First-principles data

crystal & space group & theory & formation energy [eV/atom] \\
\hline
EuGa$_2$Te$_4$ & Cccm, #66 & DFT (r2SCAN) & -0.86 \\
NaRhGe & P4/nmm, #129 & DFT (r2SCAN) & -0.53 \\